Simulation summary

We ran DFT (r2SCAN) on rhombohedral PtNiPb2O6 (R3) and found that its formation energy per atom is -0.96 eV/atom.

When monoclinic Ag7Au (C2/m) is calculated with SevenNet-0 (machine-learned potential), the formation energy per atom is -0.02 eV/atom.

We ran hybrid DFT (HSE06) on trigonal SrSn2Te3 (P-3m1) and found that its atomic volume is 34.2 A^3/atom.

When Ba3Si4 (Immm) is calculated with DFT-PBEsol, the computed band gap Eg is 0.00 eV.

We ran rMS-RPBEl on hexagonal HfTiP (P-62m) (ε_[11-20] = -1%, uniaxial) and found that its computed band gap Eg is 0.00 eV.

We ran PET-OMat-S (machine-learned potential) on hexagonal MnCrP2 (P63/mmc) and found that its VRH shear modulus G is 89.76 GPa, its aggregate Young's modulus Y (VRH) is 225.5 GPa, its C11 is 196.8 GPa, its C12 is 87.19 GPa, its C13 is 146.2 GPa and its C33 is 340.2 GPa.

When hexagonal PtAg3 (P63/mmc) (unrelaxed symmetry: Cmcm) is calculated with HSE12+SOC, the atomic volume is 18.6 A^3/atom.

We ran DFT (r2SCAN) on orthorhombic Ba2CdP2 (Cmc21) and found that its harmonic average of the effective mass of holes over crystal directions is 0.404 m_0.

When monoclinic NiTi2S4 (C2/m) is calculated with DFT-PBEsol, the mean bond length between the Ti site and its 6 nearest neighbours is 2.416 angstrom.

We ran hybrid DFT (HSE06) on LiAgBa2Te2F2 (P-4m2) and found that its computed band gap Eg is 2.91 eV.

When cubic LiAlC4N4 (P-43m) is calculated with PET-OMAD-S+D3(BJ) (machine-learned potential), the VRH shear modulus G is 1.68 GPa, the aggregate Young's modulus Y (VRH) is 4.96 GPa, the C11 is 32.44 GPa, the C12 is 31.80 GPa, the C44 is 4.22 GPa and the VRH Poisson's ratio is 0.474.

When cubic NiAuCuIn (F-43m) is calculated with DFT (r2SCAN), the a-axis lattice constant is 6.181 angstrom, the mass density is 12.21 g/cm3 and the average nearest-neighbor distance ⟨dNN⟩ is 2.677 angstrom.

We ran DFT (r2SCAN) on tetragonal Cu5Sn4 (I4/mmm) and found that its density of electronic states g(E) within roughly 0.2 eV on either side of the Fermi level is 0.363 states/eV per atom.

We ran rev-vdW-DF2 on InAlS2Se (Cmc21) (+3% biaxial strain in the (010) plane) and found that its harmonic average of the effective mass of holes over crystal directions is 0.788 m_0, its strain energy is 14.27 meV per atom and its mean in-plane normal stress in the tension-positive convention is 3.183 GPa.

We ran sX-LDA on Cs2NpI6 (Fm-3m) and found that its computed band gap Eg is 1.19 eV.

When LaNi2Ge (Cmcm) (+1.6% biaxial strain in the (001) plane) is calculated with DFT (r2SCAN), the longest Ge–neighbour distance in the first coordination sphere is 2.493 angstrom and the strain perpendicular to the (001) plane is -1.677 %.

We ran DFT-PBEsol on DyRu2Pb2 (I4/mmm) and found that its density of electronic states g(E) within roughly 0.2 eV on either side of the Fermi level is 1.988 states/eV per atom, its spin polarization around the Fermi energy is -64.63 % and its largest single-site spin moment (m_max) is 4.506 μB.

We ran DFT (r2SCAN) on hexagonal CoNi5 (P-62m) ((0001) plane strained biaxially by +1%) and found that its atomic volume is 10.7 A^3/atom.

We ran LC-ωPBE on rhombohedral ordered Mg0.5Hg0.5Se (R3m) and found that its computed band gap Eg is 5.50 eV.

When Fe5RhPt2 (I4/mmm) (-1% biaxial strain in the (001) plane) is calculated with DFT-PBEsol, the atomic volume is 12.6 A^3/atom.

When monoclinic Rb2AsGeH (P21/m) is calculated with SG4, the elastic Debye temperature θD is 167.3 K.

We ran B3PW91 on cubic dilithium molybdate (Fd-3m) and found that its computed Eg (direct) is 5.896 eV.

We ran DFT-PBEsol on monoclinic CsTaAs2O8 (C2/m) ((010) plane strained biaxially by -1%) and found that its computed Eg (direct) is 2.974 eV.

When tetragonal Rb2SrCdP2 (P-4m2) is calculated with hybrid DFT (HSE06), the computed Eg (direct) is 1.481 eV.

We ran DFT-PBEsol on Li2CaAg2Bi2 (R-3m) and found that its density of electronic states g(E) within roughly 0.2 eV on either side of the Fermi level is 0.177 states/eV per atom.

We ran AM05 on cubic BaAlBr6 (Fm-3m) and found that its frequency of the lowest Γ-point optical mode (negative values denote imaginary frequencies) is -25.12 cm-1.

We ran HISS on tetragonal Zn4NiMnGa2 (P4/mmm) (remark: not the ground state) and found that its density of electronic states g(E) within roughly 0.2 eV on either side of the Fermi level is 0.248 states/eV per atom, its spin polarization around the Fermi energy is -19.06 % and its largest single-site spin moment (m_max) is 4.423 μB.

We ran hybrid DFT (HSE06) on rhombohedral yttrium sesquiselenide (R-3) (remark: doubtful: it includes the strain energy of another functional's geometry) and found that its formation energy per atom is -2.16 eV/atom.

We ran PET-OMat-S+D3(BJ) (machine-learned potential) on monoclinic Mg2SnCdSe4 (C2/m) (remark: without LO-TO splitting) and found that its maximum zone-center phonon frequency (no LO-TO splitting) is 246 cm-1.

We ran rSCAN on HgCdSeTe (P-4m2) (remark: doubtful: the gap is so narrow that the bands may be crossed or inverted) and found that its computed band gap Eg is 0.14 eV.

We ran hybrid DFT (HSE06) on orthorhombic Pb5STe2Se2 (Imm2) (ε_[010] = +1.5%, uniaxial) and found that its atomic volume is 31.3 A^3/atom.

When rhombohedral Sr4CoAg3 (R-3m) is calculated with PBEsol+DMFT (remark: not the ground state), the computed band gap Eg is 0.00 eV.